DFT results

Task: estimate the vdW-DF-C09 result for KAuCdS₂ (P2/c, monoclinic).
Answer: ΔE_f -0.79 eV/atom

Q: What does DFT-HSE06 give for Ac₄Se₂TeSH₄ (C2/m, monoclinic)?
A: The volume per atom is 22.3 A^3/atom.

Q: What does DFT-PBEsol give for CaY2O4 (Cmcm)?
A: The volume per atom is 13.9 A^3/atom.

Q: What does SevenNet-l3i5 (machine-learned potential) give for the (112̄0) surface plane of CuAlF₆ (R3̄, rhombohedral) (4.8 Å thick film)?
A: The surface formation energy is 0.43 J/m^2.

Task: estimate the DFT-r2SCAN result for Cl_Br (next to 3 Sc and 1 Y) in Y₂Sc₂BBr₅ (C2/m, monoclinic) (1 of 15 replaced).
Answer: a-axis length 17.24 angstrom, unit-cell parameter b 3.803 angstrom, c-axis lattice parameter 8.129 angstrom, ⟨d_NN⟩ (dopant site, 4-fold coordination) 2.831 angstrom and ΔV/V (per-atom volumes) -0.658 %

Task: estimate the r2SCAN+SOC result for CsTiTeSe (Cc, monoclinic).
Answer: maximum atom-resolved spin moment 0.897 μB and largest orbital moment magnitude on any atom 0.006 μB

Q: What does DFT-r2SCAN give for a neutral O vacancy (4-fold site) in Sr2BiNbO6 (R3) (30-atom cell, from the pure elements)?
A: The E_f is 4.72 eV.

Task: estimate the PBEsol+D3(BJ) result for Na_Mg (site 1 of 2) in CsMgH₃ (R3̄m, rhombohedral) (Na doping level: 16.7%) (remark: doubtful).
Answer: total spin moment m_s of the cell 0.260 μB and maximum atom-resolved spin moment 0.024 μB

Task: estimate the DFT-r2SCAN result for the (100) surface of CsRbH2Cl4 (I422) (10.7 Å film).
Answer: ionisation energy 7.20 eV

Task: estimate the r2SCAN+D3(BJ)-ATM result for BaTa₂O₆ (C2/m, monoclinic).
Answer: computed smallest direct gap 4.632 eV
Experiment gives BaTa2O6 (tetragonal, P4/mbm) a band gap of 3.8 eV.

Q: What does MACE-MPA-0 (machine-learned potential) give for In₄Bi₃SbS₈ (R3̄m, rhombohedral)?
A: The ΔE_f is -0.35 eV/atom.

Task: estimate the DFT-r2SCAN result for a neutral Zn vacancy (next to 4 Hf and 4 Zn) in HfPdZn2 (F-43m) (32-atom cell).
Answer: average outward displacement of the defect's nearest neighbors -0.104 angstrom and largest host-atom relaxation distance 0.244 angstrom